Computed values

Calculations on Sb2 Se25 in No. 1 (close pair) with PBEsol yield a closest separation of the Sb atom pair of 2.996 Å.